Crystal	Symmetry	System	Method	Result	experimental value
intermetallic Zr3Co5Al3	P3m1	-	DFT-PBE	density 6.62 g/cm³; cohesive energy 5.43 eV/atom; states at Fermi level 0.07 per eV per atom	-
KLi2AlF6 (potassium lithium aluminum fluoride)	P63/m	-	DFT-r2SCAN	density 2.47 g/cm³; energy above competing phases 21 meV/atom; cohesive energy 4.75 eV/atom	-
K2BaW2O8 (potassium barium tungsten oxide)	R-3m	-	DFT-r2SCAN	density 5.24 g/cm³; energy above competing phases 1 meV/atom; cohesive energy 5.87 eV/atom	-
BaSr2Au2Sb2 (barium strontium gold antimonide)	Immm	-	DFT-PBE	calculated band gap 0.0 eV	-
intermetallic Ni3Zn2Al	P-3m1	-	DFT-PBE	volume 12 Å³/atom	-
BiFO2Pb	C2/m	-	DFT-r2SCAN	density 8.81 g/cm³; cohesive energy 3.99 eV/atom	-
intermetallic CsCd4Bi3	P4/mmm	NM calculation	DFT-r2SCAN	density 7.31 g/cm³; cohesive energy 1.67 eV/atom; states at Fermi level 0.101 per eV per atom	-
FNaO5V2	I212121	-	DFT-r2SCAN	volume 14 Å³/atom	-
RbNaTiO3 (rubidium sodium titanium oxide)	C2/c	-	r2SCAN+rVV10	bulk modulus 72 GPa	-
Fr2TaOF5	P21/m	-	r2SCAN+rVV10	density 6.93 g/cm³; energy above competing phases -25 meV/atom	-
Sr2Sb3 (strontium antimonide)	I4/mmm	-	DFT-r2SCAN	net moment 0.0 μB/atom	-
Fr2CsTe2 (francium cesium telluride)	R-3m	-	r2SCAN+rVV10	energy of formation -1.1 eV/atom	-
gadolinium oxytelluride	P-3m1	-	DFT-HSE06	calculated least direct gap 1.66 eV	-
AgCuZnF6	R-3	-	DFT-r2SCAN	density 5.07 g/cm³; energy above competing phases 61 meV/atom; cohesive energy 3.36 eV/atom	-
Lu2HfO5	Cc	-	DFT-r2SCAN	net moment 0.0 μB/atom	-
Np2Ni21B6 (neptunium nickel boride)	Fm-3m	-	DFT-r2SCAN	volume 10 Å³/atom	-
Gd2Cu2Cd	P4/mbm	-	DFT-r2SCAN	volume 22 Å³/atom	-
LuFeCo5P4 (lutetium iron cobalt phosphide)	Amm2	-	DFT-r2SCAN	density 8.54 g/cm³; cohesive energy 4.87 eV/atom; states at Fermi level 0.34 per eV per atom	-
D019 Co3V	-	-	DFT-r2SCAN	net moment 0.5 μB/atom	-
lithium hexafluorobismuthate	R-3	-	DFT-r2SCAN	net moment 0.0 μB/atom	-
NiMn2O4	Imma	-	r2SCAN+rVV10	density 5.35 g/cm³; energy above competing phases 12 meV/atom; cohesive energy 5.19 eV/atom	-
SiB6O11	C2	compare: mixture	PBEsol against the same mixture	energy in PBEsol above the mixture of its competing phases 10 meV per atom	-
YCo5	P6/mmm	-	DFT-r2SCAN	density 7.72 g/cm³; cohesive energy 4.70 eV/atom; states at Fermi level 1.353 per eV per atom	density = 7.59 g/cm³ (hexagonal)
calcium heptafluorotantalate	Imma	-	DFT-r2SCAN	density 3.41 g/cm³; cohesive energy 5.51 eV/atom	-
intermetallic HfAuAl	P4122	NM calculation	DFT-r2SCAN	energy of formation -0.5 eV/atom	-
NaB2F7	C2	-	DD-r2SCANH	calculated band gap 15.9 eV	-
Sr2Mn2FeCuP4	Pccm	-	DFT-r2SCAN	net moment 0.0 μB/atom	-
monopotassium phosphate	Cc	-	DFT-r2SCAN	density 2.33 g/cm³; energy above competing phases -22 meV/atom; cohesive energy 4.50 eV/atom	KH2PO4 (I-42d): density = 2.34 g/cm³ (single crystal, at 273 or 293 K)
CsKFe2S4 (cesium potassium iron sulfide)	C2	-	DFT-r2SCAN	density 3.24 g/cm³; energy above competing phases 133 meV/atom; cohesive energy 3.77 eV/atom	-
ClO4Sb3	P2/c	-	DFT-PBE	energy of formation -1.3 eV/atom	-
ClF4RbTc	Ima2	-	DFT-r2SCAN	net moment 0.0 μB/atom	-
Li2N2Si	P42/nmc	-	DFT-HSE06	calculated band gap 3.6 eV	-